Simulation summary

1. Ir3WO8 (space group Immm): TM (remark: doubtful) E_form -1.09 eV/atom
2. Zr2Ag2GaAl (space group P-6m2, no. 187): LAK (remark: doubtful: it includes the strain energy of another functional's geometry) E_form -0.19 eV/atom
3. In2GaAl2N5 (space group I-4m2, no. 119): PET-OMAD-S (machine-learned potential) E_form -0.67 eV/atom
4. Ir5Ru3 (space group P4/mmm, no. 123): r2SCAN meta-GGA E_form -0.04 eV/atom
5. AuIn2 (space group I4/mcm, no. 140): SevenNet-0 (machine-learned potential) E_form -0.16 eV/atom [observed: AuIn2 (Fm-3m): formation enthalpy = -18 kcal/mol (298.15 K)]
6. P2Se (space group P2_1/m, no. 11): r2SCAN+rVV10 (remark: doubtful: it includes the strain energy of another functional's geometry) E_form -0.01 eV/atom
7. TiRh4 (space group I4/mmm): HSE06 hybrid DFT E_form -0.35 eV/atom
8. ZnIn2S2Te2 (space group P1, no. 1): DFT (PBEsol) E_form -0.47 eV/atom
9. Zr3ZnGa3Ge2 (space group P-62m, no. 189): OFR2 (remark: doubtful: it includes the strain energy of another functional's geometry) E_form -0.46 eV/atom
10. Ca2RhCuN (space group P4/mmm): r2SCAN+D3(BJ)-ATM E_form -0.50 eV/atom
11. LuPd4In (space group F-43m): r2SCAN meta-GGA E_form -0.66 eV/atom
12. Sc2RuCo (space group P4/mmm, no. 123): DFT (PBEsol) E_form -0.44 eV/atom